Simulation summary

We ran DFT-LDA on monoclinic AlCsSiO4 [C2, No. 5] and found that its total-energy difference E − E(ordered Pna21) is 15.62 meV per atom.